Simulation summary

tetragonal FrNaH2 (No. 129), neutral H self-interstitial, supercell of 32 atoms / r²SCAN (remark: doubtful: the cell's symmetry or starting geometry may have kept it from a lower structure) / cell spin magnetic moment 1 μ_B / largest atomic spin magnetic moment 0.698 μ_B
trigonal TiNbAlC (No. 164), neutral Nb vacancy, supercell of 32 atoms / r²SCAN / average outward breathing displacement of the defect's nearest neighbours 0.018 Å / max. displacement of host atoms 0.060 Å
cubic IrPdCuGa(110) (No. 216), 8.4 Å thick / r2SCAN+SOC / work function 4.97 eV
tetragonal Ti3CN2(100) (No. 129), 6.0 Å thick / HSE (remark: doubtful: it includes the strain energy of another functional's geometry) / surface formation energy 3.34 J m⁻²
stannite Cu2ZnSiTe4 (I-42m), Pb substituting for Si, 1 in 5 / GGA-PBEsol / computed largest eigenvalue gap in the neighborhood of the Fermi level 0.325 eV / computed HOMO-LUMO energy gap ΔE_HL 0.000 eV [expt.: undoped Cu2ZnSiTe4 (tetragonal, I-42m): band gap 1.47 eV]
Li3YAs2, (10-10) slab, approximately 11 Å thick, indexed in the ordered unit cell, with Na on the outermost Li sites / vdW-DF-cx / electron affinity χ 2.60 eV
hexagonal ordered GaSe0.75S0.25 (No. 187) / PET-OMat-S+D3(BJ) (machine-learned potential) / C44 10.06 GPa / Poisson's ratio (Voigt–Reuss–Hill average) 0.244
tetragonal YPd2Zn4(100) (No. 136), 3.7 Å thick / HSE (remark: doubtful: it includes the strain energy of another functional's geometry) / surface formation energy 1.35 J m⁻²
tetragonal Sc5CoNi4(110) (No. 123), 8.8 Å thick / HSE / magnetization M 0.11 μB per atom
KBiSeTe (R3m), (11-20) surface, 6.6 Å film / GGA-PBEsol / surface formation energy 0.47 J m⁻²
BaLaNO (Pca21), (100) surface, 11.1 Å film / HISS / computed VBM–CBM gap 1.64 eV
Li2MgBr4 (Cmmm), I substituting for Br (5-fold site), 12.5% I / HSE / computed largest eigenvalue gap in the neighborhood of the Fermi level 5.204 eV / computed HOMO-LUMO energy gap ΔE_HL 5.204 eV
orthorhombic RuAl6 (No. 63), Ag dopant on an Al site (site 3 of 3), sublattice concentration 1/24 / MACE-MPA-0 (machine-learned potential) / energy of substitution 0.39 eV
Rh2PtNi (P4/mmm), Fe substituting for Pt, 1 in 8 / r²SCAN / density of states N(E) averaged over approximately E_F ± 0.4 eV 1.106 states/eV per atom / cell spin magnetic moment 20.99 μ_B / largest atomic spin magnetic moment 3.288 μ_B
PbCd2ZnSe4 (Cm), (010) surface, 8.5 Å film / N12 / electron affinity χ 3.56 eV
wolframite-type indium niobate, Se dopant on an O site (next to 1 Nb), sublattice concentration 1/16 / HSE / computed largest eigenvalue gap in the neighborhood of the Fermi level 3.582 eV / computed HOMO-LUMO energy gap ΔE_HL 3.582 eV